Simulation summary

* Fe2Ni3Pt4 in Fmm2: r2SCAN (remark: doubtful: it includes the strain energy of another functional's geometry) energy of mixing from Fe5Pt4 and Ni5Pt4 in the I4/mmm structure -82.01 meV/atom